First-principles data

zinc-blende AlP in F-43m, -1.6% biaxial strain in the (001) plane; GFN1-xTB (tight binding); E<sub>strain</sub> 3.648 meV atom⁻¹; ⟨σ<sub>∥</sub>⟩ (tension positive) -1.739 GPa
ordered Mg<sub>0.5</sub>Zn<sub>0.5</sub>GeO<sub>3</sub> in R3, No. 146, uniaxial [0001] strain of +0.8%; DFT (PBEsol); E<sub>strain</sub> 0.376 meV atom⁻¹; uniaxial tensile stress (negative in compression) 1.836 GPa
RuCo<sub>2</sub>NiSi<sub>8</sub> in C2/m, No. 12, (010) biaxial strain, ε = -0.5%; SevenNet-0 (machine-learned potential); E<sub>strain</sub> 0.156 meV atom⁻¹; ⟨σ<sub>∥</sub>⟩ (tension positive) -0.375 GPa
ordered Sn<sub>0.125</sub>Si<sub>0.375</sub>Ge<sub>0.5</sub> in Amm2, No. 38, (001) biaxial strain, ε = -1.2%; GFN1-xTB (tight binding); E<sub>strain</sub> 2.203 meV atom⁻¹; ⟨σ<sub>∥</sub>⟩ (tension positive) -1.242 GPa
SnSi5 in I-4m2, -3.6% uniaxial strain along [100]; MACE-MPA-0 (machine-learned potential); E<sub>strain</sub> 9.471 meV atom⁻¹; uniaxial tensile stress (negative in compression) -3.634 GPa
PbSnCTe in R3m, No. 160, +3% [11-20] uniaxial strain, lateral dimensions fixed; rev-vdW-DF2 (remark: doubtful); E<sub>strain</sub> 6.937 meV atom⁻¹
Co2Cu3 in R-3m, -1.5% biaxial strain in the (0001) plane; MACE-MPA-0 (machine-learned potential); E<sub>strain</sub> 6.461 meV atom⁻¹; ⟨σ<sub>∥</sub>⟩ (tension positive) -6.252 GPa
marcasite-type FeSe<sub>2</sub> in Pnnm, No. 58, (010) biaxial strain, ε = +1%; SevenNet-l3i5 (machine-learned potential); E<sub>strain</sub> 1.884 meV atom⁻¹; ⟨σ<sub>∥</sub>⟩ (tension positive) 1.812 GPa
cristobalite-like BPO<sub>4</sub>, uniaxial [110] strain of -0.5%; DFT (PBE); E<sub>strain</sub> 0.179 meV atom⁻¹; uniaxial tensile stress (negative in compression) -0.491 GPa
Li<sub>3</sub>TlTe<sub>3</sub> in Pm-3m, No. 221, (111) biaxial strain, ε = +0.5%; MACE-MPA-0 (machine-learned potential); E<sub>strain</sub> 0.169 meV atom⁻¹; ⟨σ<sub>∥</sub>⟩ (tension positive) 0.170 GPa
zincblende ZnSe, (111) biaxial strain, ε = -1%; SevenNet-0 (machine-learned potential); E<sub>strain</sub> 1.673 meV atom⁻¹; ⟨σ<sub>∥</sub>⟩ (tension positive) -1.145 GPa
ordered Na<sub>0.25</sub>Rb<sub>0.75</sub>H in Pmmm, No. 47, uniaxial [010] strain of +0.5%; DFT (PBE); E<sub>strain</sub> -0.062 meV atom⁻¹; uniaxial tensile stress (negative in compression) 0.125 GPa